As replacing In near the interface of HfO₂ on In-terminated InAs(001), 6.7 Å into the InAs from interface 2, the lower cation-terminated (001) face of InAs against HfO2, at a site bonded to 4 As / hybrid DFT (HSE06) (remark: one site in one model) / net spin moment (charge state +1) 1 μB / length of the As atom's shortest bond, to As (charge state +1) 2.549 Å / intrinsic atomic orbital (IAO) charge of the As atom (charge state +1) 0.26 e / largest Hirshfeld spin of one atom, on As (charge state +1) 0.15 μB
one Br atom on free-standing monolayer 1H-MoS2 with two S vacancies, one in each face and as close as they can be, at the transition state for passing through / rev-vdW-DF2 on r2SCAN+rVV10 geometries (remark: bonds of the sheet break open; new bonds form within the sheet) / net spin moment 1 μB
interstitial Ti atom in a-SiOₓ (x = 1.5), charge state q = 0, lowest-energy site per supercell, averaged over supercells / DFT (r2SCAN) (remark: the glass is a bond-switching model) / net spin moment 2 μB
Te on Si's site near the interface of pseudomorphic Si0.75Ge0.25 on Si(001), 2.1 Å into the Si0.75Ge0.25 from interface 1, at a site bonded to 4 Si / hybrid DFT (HSE06) (remark: one site in one model) / net spin moment (charge state +2) 0.00 μB / length of the Te atom's shortest bond, to Si (charge state +2) 2.615 Å / intrinsic atomic orbital (IAO) charge of the Te atom (charge state +2) 0.38 e
Mg on Hf's site near the interface of monoclinic HfO2(001) on amorphous SiO2, interface 2 + 1.2 Å into m-HfO₂, 7 oxygen neighbours / hybrid DFT (HSE06) (remark: one site in one model) / net spin moment (charge state -1) 1 μB / length of the Mg atom's shortest bond, to O (charge state -1) 1.978 Å / intrinsic atomic orbital (IAO) charge of the Mg atom (charge state -1) 1.66 e / largest Hirshfeld spin of one atom, on O (charge state -1) 0.72 μB
O vacancy near the interface of SiO₂ on Si₀.₇₅Ge₀.₂₅(110) strained to Si, 4.3 Å from interface 1 in a-SiO₂, coordinated by 2 Si / hybrid DFT (HSE06) (remark: one site in one model) / net spin moment (charge state 0) 0.00 μB / shortest distance across the vacancy, Si-Si (charge state 0) 2.42 Å
an O vacancy with added H and OH near the interface of amorphous SiO2 on monolayer MoS2, 1.8 Å into the amorphous SiO2 from interface 1 / HSE06+D3(BJ) (remark: one site in one model) / net spin moment (charge state 0) 0.00 μB
hydrogen interstitial close to the amorphous La₂O₃/amorphous SiO₂ interface, 4.0 Å from interface 1 in a-La₂O₃, bonded to 1 O for q = +2 and to 2 La for q = -1 / hybrid DFT (HSE06) (remark: one site in one model; the H stays a proton, with its electrons on the stack's own atoms; a charge may be bound only by the small cell) / net spin moment (charge state 0) 1 μB / length of the H atom's shortest bond, to O (charge state 0) 0.986 Å / intrinsic atomic orbital (IAO) charge of the H atom (charge state 0) 0.35 e / largest Hirshfeld spin of one atom, on La (charge state 0) 0.20 μB
Si replacing one Ge atom in isolated 1L puckered GeSe / hybrid DFT (HSE06) (remark: such sites, shapes and spins missed their lab check) / net spin moment (charge 0) 0.0 μB / distance from the Si atom to its nearest neighbour, Se (charge 0) 2.42 Å / Bader charge of the Si atom (charge 0) 1.00 e / net spin moment (charge -1) 1 μB / distance from the Si atom to its nearest neighbour, Se (charge -1) 2.25 Å / Bader charge of the Si atom (charge -1) 1.51 e
Si dangling bond (backed by three C) with added OH near the interface of SiO2 on the polar faces of 4H-SiC (model 2), 4H-SiC(0001) Si-face/SiO₂, interface no. 1, 0.8 Å on the semiconductor side / hybrid DFT (HSE06) (remark: one site in one model; its depth differs with its charge) / net spin moment (charge state 0) 0.00 μB
As dangling bond (backed by two Ga and one In) with added OH near the interface of Al2O3 on In0.5Ga0.5As(110), 0.6 Å deep in In₀.₅Ga₀.₅As, from interface 1 at its top (110) face bordering Al₂O₃ / hybrid DFT (HSE06) (remark: one site in one model; the passivant doesn't stay bonded at the defect; the defect moves or rebonds away from this site; its depth differs with its charge) / net spin moment (charge state -1) 1 μB / largest Hirshfeld spin of one atom, on As (charge state -1) 0.66 μB
near-interface H interstitial in HfO₂/Si(001), 0.1 Å into the amorphous HfO2 from interface 2, the lower (001) face of Si against HfO2, bonded to 1 O at charge +1, bonded to 1 H at charge -1 / hybrid DFT (HSE06) (remark: one site in one model; its rebonding leaves an atom further out short of a bond) / net spin moment (charge state 0) 1 μB / length of the H atom's shortest bond, to Si (charge state 0) 1.488 Å / intrinsic atomic orbital (IAO) charge of the H atom (charge state 0) -0.07 e / largest Hirshfeld spin of one atom, on Si (charge state 0) 0.48 μB
interstitial Cl near the interface of HfO2/SiO2 on Si(001) (model 2), 1.7 Å into the amorphous SiO2 from interface 4, the lower (001) face of Si against SiO2, bonded to 1 Si at charge +1, bonded to 1 Hf + 1 Si at charge -1 / hybrid DFT (HSE06) (remark: one site in one model; its rebonding leaves an atom further out short of a bond) / net spin moment (charge state +1) 0.00 μB / length of the Cl atom's shortest bond, to Si (charge state +1) 2.038 Å / intrinsic atomic orbital (IAO) charge of the Cl atom (charge state +1) -0.26 e
As vacancy near the pseudomorphic In₀.₅Ga₀.₅P/GaAs(001) interface, 4.9 Å inside the GaAs layer from interface no. 1, 4-fold Ga coordination / hybrid DFT (HSE06) (remark: one site in one model; the defect moves or rebonds away from this site) / net spin moment (charge state -3) 0.00 μB / shortest distance across the vacancy, Ga-Ga (charge state -3) 2.42 Å
O vacancy with added 2 F near the interface of SiO2 on relaxed Si0.25Ge0.75(001), z = 0.0 Å into amorphous SiO₂, with z = 0 at interface 1 / hybrid DFT (HSE06) (remark: one site in one model) / net spin moment (charge state 0) 0.00 μB
Fe_In-H complex near the a-HfO₂/a-In₂O₃ interface, z = 3.0 Å into amorphous In₂O₃, with z = 0 at interface 1 / hybrid DFT (HSE06) (remark: one site in one model) / net spin moment (charge state +3) 5 μB / largest Hirshfeld spin of one atom, on Fe (charge state +3) 4.18 μB